Within r2SCAN, interstitial W in monoclinic HfO2 in P21/c is found to have a distance from the W atom to its nearest neighbour, O (charge -1) of 2.12 Å and a distance from the W atom to its nearest neighbour, O (charge -2) of 2.13 Å.